First-principles data

r2SCANh run on ordered AuIn0.5Al0.5SSe (C2), (010) biaxial strain, ε_∥ = -3%, ε_⊥ = 0 finished: computed VBM–CBM gap = 2.72 eV
HSE06 run on ordered Mg0.75Cd0.25S0.75Se0.25 (Cm) finished: computed VBM–CBM gap = 3.38 eV
r²SCAN run on HfAgIn (P6_3/mmc), same cell size and shape as HfPdIn finished: bulk resistivity at room temperature = 22.6 micro-ohm cm
GGA-PBEsol run on In2Ge2O7 (Fd-3m) (remark: without LO-TO splitting) finished: highest-frequency Γ mode without LO–TO splitting = 785 cm⁻¹